Simulation summary

ordered AlP0.25Sb0.75 (R3m), cell parameters taken from Al4PAs3
functional: DFT (r2SCAN)
average distance from each atom to its closest neighbor: 2.403 Å
⟨dNN⟩ (Sb site, 4-fold coordination): 2.480 Å

Mo2Ta (I4/mmm)
functional: DFT (PBEsol)
elastic stiffness coefficient c13: 166.6 GPa
elastic stiffness coefficient c33: 435.5 GPa
elastic stiffness coefficient c44: 102.5 GPa
Poisson's ratio νH in the Hill approximation: 0.306
longitudinal acoustic velocity (polycrystalline average): 5.675 km s⁻¹
polycrystalline transverse sound velocity: 3.002 km s⁻¹